Calculated properties

compound, symmetry, system, theory, remark, formation energy per atom [eV per atom], measured
Li3ScGa2S6, -, sheet, r2SCAN+rVV10, -, -1.19, -
SnBi2Te4, R-3m, -, SevenNet-0 (machine-learned potential), doubtful: it includes the strain energy of another functional's geometry, -0.29, "formation enthalpy = -170.5 kJ/mol (298 K, EMF)"
BaPd2Bi2, P4/mmm, -, AM05, doubtful: it includes the strain energy of another functional's geometry, -0.47, -
MgPd5P, P4/mmm, -, DFT (PBEsol), -, -0.61, -
Ti2TaCo6Al3, Pmm2, -, DFT (PBEsol), -, -0.36, -
HfSi2Ge3, I-4m2, -, DFT (PBE), doubtful: it includes the strain energy of another functional's geometry, 0.29, -
Mo4S5Se3, P3m1, -, PBE+D3(BJ), -, -0.87, -
YAlGe, I41md, -, DFT (PBEsol), doubtful: it includes the strain energy of another functional's geometry, -0.66, -
Fe3Co, R-3m, -, r2SCAN meta-GGA, doubtful: it includes the strain energy of another functional's geometry, -0.05, -
Ti2HfCN2, P3m1, -, DFT (PBE), -, -1.42, -
W4S5Se3, Cm, "ordering with Cm symmetry, 35% of pairs unlike", DFT (PBE), doubtful: it includes the strain energy of another functional's geometry, -0.73, -
SrCaCu2Se4, P4/mmm, -, DFT (PBEsol), doubtful: it includes the strain energy of another functional's geometry, -0.92, -
Ca3IrNiO7, I4mm, -, PBE+U, -, -2.16, -
WSSe, P3m1, -, DFT (PBEsol), doubtful: it includes the strain energy of another functional's geometry, -0.75, -
Ge2Ga2S5, P-3m1, -, PET-OMAD-S (machine-learned potential), doubtful: it includes the strain energy of another functional's geometry, -0.44, -
Ta3Zn, Pmm2, -, DFT (PBEsol), -, 0.19, -
HfCoNiSi2, C2, -, SevenNet-0 (machine-learned potential), -, -0.79, -
ZrMoS4, -, 2D sheet, r2SCAN meta-GGA, doubtful: it includes the strain energy of another functional's geometry, -1.16, -
TiCoCu2, P4mm, -, DFT (PBE), -, -0.10, -
BAl2N3, P3m1, -, MACE-MPA-0 (machine-learned potential), -, -1.07, -
CHf3O8, R3m, -, DFT (PBE), doubtful: it includes the strain energy of another functional's geometry, -2.64, -
Li8CoSe6, P63cm, -, DFT (PBE), not the ground state, -0.94, -
HfZr2TiS8, P-4m2, -, DFT (PBE), -, -1.24, -
MgAlLuO4, I4mm, -, MS2, doubtful: it includes the strain energy of another functional's geometry, -2.42, -